magnesium zinc telluride MgZn₂Te₃ (P2₁); DD-r²SCANH; calculated max. energy gap near E_F: 2.917 eV; calculated HOMO-LUMO gap: 2.917 eV
barium lutetium bismuth oxide Ba₂LuBiO₆ (C2/m), Vac_O[0] (4-fold site), 30-site supercell; r²SCAN+rVV10 (remark: doubtful: the cell, or its vacuum, may be too small for this result); calculated max. energy gap near E_F: 1.341 eV; calculated HOMO-LUMO gap: 1.341 eV
Cd3HgSe2Te2 (Cm); r²SCAN; calculated max. energy gap near E_F: 0.553 eV; calculated HOMO-LUMO gap: 0.553 eV
RbMg₄P₂As (P4/mmm), Vac_Mg[0], 32-site supercell; HLE17; calculated max. energy gap near E_F: 1.258 eV; calculated HOMO-LUMO gap: 0.000 eV